Simulation summary

At the r2SCAN+rVV10 level, the rubidium mercury palladium bromide Rb2Hg2PdBr8 (space group C2/m) shows a C11 of 39.8 GPa, a C12 of 10.2 GPa, a C13 of 11.3 GPa, a C22 of 29.4 GPa, a C23 of 8.3 GPa and a C33 of 26.1 GPa. According to r2SCAN+rVV10, SrAl2Se2S2 (space group Cccm) has a C11 of 117 GPa, a C12 of 20.1 GPa, a C13 of 23.8 GPa, a C22 of 64.0 GPa, a C23 of 19.9 GPa and a C33 of 62.6 GPa. According to r2SCAN+rVV10, Ba2ZnBi2 intermetallic (space group Ibam) has a C11 of 65.4 GPa, a C12 of 16.8 GPa, a C13 of 16.2 GPa, a C22 of 71.6 GPa, a C23 of 11.6 GPa and a C33 of 70.7 GPa. At the DFT-r2SCAN level, Ti3Ta (space group Imm2) shows a C44 of 33.8 GPa, a C55 of 24.9 GPa and a C66 of 31.3 GPa. At the DFT-r2SCAN level, the calcium aluminum boride CaAl2B28 (space group P1) shows a C24 of 39.0 GPa, a C25 of 2.2 GPa, a C26 of 17.5 GPa, a C34 of 12.1 GPa, a C35 of -23.8 GPa and a C36 of -2.4 GPa. According to r2SCAN+U, Fe5Si3O12 (space group Cc) has a C44 of 77.0 GPa, a C55 of 62.1 GPa, a C66 of 61.4 GPa, a C15 of 1.2 GPa, a C25 of 1.0 GPa and a C35 of 2.0 GPa. According to DFT-r2SCAN, the scandium sulfide Sc3S4 (space group Cmmm) has a C44 of 48.6 GPa, a C55 of 65.0 GPa and a C66 of 45.9 GPa. According to DFT-r2SCAN, Y2Al3Ge (space group Pmm2) has a C11 of 74.4 GPa, a C12 of 46.7 GPa, a C13 of 49.5 GPa, a C22 of 176 GPa, a C23 of 56.8 GPa and a C33 of 179 GPa.